Simulation summary

crystal  system  functional  remark  result
dissociation of adsorbed SiI$_{2}$N(CH$_{3}$)$_{2}$ into adsorbed N(CH$_{3}$)$_{2}$ and SiI$_{2}$ on the Si-terminated Mo$_{5}$Si$_{3}$(110) surface  -  RPBE//rev-vdW-DF2  not checked against measurements  energy change of the surface reaction, each species adsorbed on its own -0.77 eV
Ge(111) terminated with one H per outermost Ge atom  etch step (*Ge)3GeBr + Br2(g) → (*Ge)2GeBr2 + *GeBr (Br2 breaking the Ge-Ge back bond), 1.25 nm² cell  RPBE//r2SCAN+rVV10  not checked against measurements; a ligand bridges two atoms, which the equation doesn't show; other bonds change too  energy of reaction, separated reactants to product 0.83 eV
reaction step from Al(CH$_{3}$)$_{2}$* and WCl$_{6}$* to Al(CH$_{3}$)$_{2}$Cl* and WCl$_{5}$* on the W(110) facet  -  r2SCAN+rVV10//rev-vdW-DF2  this method puts whole depositions too far uphill  energy change of the surface reaction, each species adsorbed on its own -3.71 eV
reaction Ir(EtCp)(chd)* → Ir(EtCp)* + chd* on Ir(100)  chd: 1,3-cyclohexadiene  rev-vdW-DF2  this method puts whole depositions too far uphill; an adsorbed state has a lower form, perhaps behind a barrier  energy change of the surface reaction, each species adsorbed on its own -4.24 eV
Ta$_{3}$N$_{5}$ in non-crystalline form  reaction Ta-N + H2 → Ta-H + H-N of one molecule with one Ta-N bond, lowest found in a search over such bonds  rev-vdW-DF2 on r2SCAN+rVV10 geometries  the same calculation in r2SCAN+rVV10 missed its lab check on reaction energies; a learned potential made the glass; the search is unsure in glasses with a metal; the attacked bond doesn't fully break  reaction energy ΔE referenced to the isolated molecule and the bare glass, negative if favorable -0.26 eV
Si(110) with a single hydrogen atom chemisorbed on each first-layer silicon atom  etch step (*Si)SiCl3 → *SiCl + SiCl2(g) (SiCl2 leaving; once the site has reacted with 2 HCl), 1.25 nm² cell  HSE06-D3(BJ)//r2SCAN+rVV10  not checked against measurements; may include the relief of strain in an etched pit; other bonds change too  reaction energy to the adsorbed final state, before desorption -0.58 eV
(101) surface of α-cristobalite SiO$_{2}$ with 4.9 Q³ silanols per nm²  reaction Zn-O-H* + SiH(NMe2)3 → Zn-O-SiH(NMe2)2* + HNMe2 (next cycle's ligand exchange; following O-H* + ZnMe2 → O-ZnMe* + CH4 and then O-ZnMe* + H2O → O-Zn(OH)* + CH4; the grafted Zn is bonded to one O and one OH of the surface), 1.63 nm² cell  HSE06-D3(BJ)//r2SCAN+rVV10 with a ωB97M-V cluster correction  not checked against measurements; the reference surface relaxed to a lower form  reaction energy from separated reactants to separated products -0.71 eV
ZrF$_{4}$* + AlI$_{2}$* → AlFI$_{2}$* + ZrF$_{3}$* on the Al-terminated (110) surface of D0₂₃ ZrAl$_{3}$  -  RPBE//rev-vdW-DF2  this method puts whole depositions too far uphill  energy change of the surface reaction, each species adsorbed on its own 0.37 eV